First-principles data

At the r²SCAN with HSE06 band edges level, Au_i in alpha-aluminium trifluoride (remark: a lower state may be missing; spin-orbit coupling matters here, and is left out; less sure for a partly filled d or f shell; a charge may not be stable; the host's gap may be too narrow; the guest may have taken a host atom's site) shows a (0/-) CTL above the VBM of 7.24 eV and a (0/-) CTL below the CBM of 3.28 eV.

According to HSE06 on r²SCAN geometries, an H atom (of a hydroxyl; nearest O at 0.965 and 2.18 Å; its O has Zn at 2.00 Å (which has 5 O), In at 2.26 Å (4 O)) at interstitial H (charge -1; as a hydroxyl; nearest metals Ga at 2.4 Å, Zn at 2.4 Å, In at 2.7 Å, Ga at 3.0 Å and Ga at 3.0 Å) in amorphous oxide with a metal composition of In:Ga:Zn = 1:3:2 (remark: such values missed their lab check, which had only other elements; a learned potential made the glass; metals trap two of the electrons, and in HSE06 such forms are almost never as stable as charge +1) has a ²H quadrupole coupling constant C_Q of 0.303 MHz and a quadrupolar asymmetry parameter η_Q of 0.02.